First-principles data

Q: What does AM05 give for ScAlBN3 [P3m1]?
A: The calculated energy band gap is 2.68 eV.

Task: estimate the PBE+D3(BJ) result for monoclinic MoSSe [Cm, monoclinic] (+1.5% (100) biaxial strain, out-of-plane dimension fixed).
Answer: CBM effective mass 0.68 mₑ

Task: estimate the r²SCAN+D3(BJ) result for trigonal ordered In0.5Al0.5N [P3m1, trigonal] ((0001)-plane biaxial strain: +1.5%).
Answer: static dielectric constant ε_0 10.3

Task: estimate the PBE result for hexagonal Lu2O3.
Answer: stiffness matrix element C33 193.1 GPa, stiffness matrix element C44 85.71 GPa, ν (Hill average) 0.372, longitudinal wave speed c_L in a polycrystal 4.530 km/s, polycrystalline transverse sound velocity 2.046 km/s and Debye temperature (elastic) 294.6 K
When Lu2O3 (Ia-3) is measured, the Poisson's ratio is 0.3 (ceramic). When Lu2O3 (Mn2O3 type, Ia-3) is measured, the longitudinal speed of sound is 5.073 km/s (polycrystal, 293 K, 96% dense, resonance), the transverse speed of sound is 2.772 km/s (polycrystal, 293 K, 96% dense, resonance) and the Debye temperature is 376.1 K (polycrystal, 293 K, from elastic constants, 96% dense).

Q: What does HSE03 give for orthorhombic perovskite BaTiO3 (+1% (001) biaxial strain, out-of-plane dimension fixed)?
A: The calculated energy band gap is 3.55 eV.
In the lab, unstrained BaTiO3 (tetragonal, P4mm) shows a band gap of 3.2 eV.

Q: What does PET-OMat-S (machine-learned potential) give for tetragonal ordered Sr0.5Ca0.5MnBi2 [P4mm, tetragonal] (+1.2% [100] uniaxial strain) (remark: not the ground state)?
A: The strain energy is 0.691 meV atom⁻¹ and the longitudinal stress in uniaxial tension (+) or compression (−) is 0.645 GPa.

Task: estimate the r²SCAN result for trigonal Pt2Ni3Ge2Si3 [P3m1, trigonal] (at 3 GPa).
Answer: change in cell volume -2.295 %

Q: What does PBEsol+D3 give for trigonal In2AlN3 [P3m1, trigonal] ((0001)-plane biaxial strain: +2%)?
A: The V/N is 14.2 Å³ per atom.

Q: What does Stillinger-Weber (force field) give for Zn6S3Se2Te [P3m1] (remark: without LO-TO splitting)?
A: The highest phonon wavenumber at q = 0 (without LO–TO splitting) is 450 cm⁻¹.

Q: What does PET-OMat-S (machine-learned potential) give for orthorhombic MnCo6 [Cmcm, orthorhombic]?
A: The formation enthalpy is 0.23 eV per atom.

Q: What does PBE+U give for orthorhombic Na2NiBiF7 [Ima2, orthorhombic]?
A: The maximum local spin moment is 1.830 μ_B.

Q: What does LDA give for rhombohedral ordered Ge0.9Si0.1 [R3m, rhombohedral] ((0001)-plane biaxial strain: -1.2%)?
A: The out-of-plane strain normal to (0001) is 0.475 %.